Computed values

Compound  Space group  Theory  Single-axis share of the spin texture at the conduction band minimum in r²SCAN [%]  Valence-band-edge valley splitting calculated with r²SCAN [meV]
SnKSb  P63mc, #186  r2SCAN with spin-orbit coupling  50  0.000
BiTeCl (bismuth telluride chloride)  P63mc, #186  r2SCAN with spin-orbit coupling  50  0.000